DFT results

We ran r2SCAN on CsMgAlF6 (Imma, no. 74) and found that its shear modulus μ is 43 GPa and its E-modulus is 106 GPa.
When Dy2CdGe2 (P4/mbm, no. 127) is calculated with PBEsol, the shear modulus μ is 52 GPa and the E-modulus is 130 GPa.
We ran r2SCAN on W2Si3O12 (Pbcn, no. 60) and found that its shear modulus μ is 58 GPa and its E-modulus is 147 GPa.
When MgCdZn2Sb4 (P21, no. 4) is calculated with r2SCAN, the shear modulus μ is 26 GPa and the E-modulus is 66 GPa.
We ran r2SCAN on MgZr6In (Fm-3m, no. 225) and found that its shear modulus μ is 51 GPa and its E-modulus is 128 GPa.
We ran r2SCAN+rVV10 on TlAgBi2SnS5 (R3m) and found that its shear modulus μ is 14 GPa and its E-modulus is 40 GPa.
We ran r2SCAN+rVV10 on Sc3Sb2Te (P63/mmc, no. 194) and found that its shear modulus μ is 43 GPa and its E-modulus is 107 GPa.
We ran r2SCAN on LiGa6Si (R-3m, no. 166) and found that its shear modulus μ is 47 GPa and its E-modulus is 113 GPa.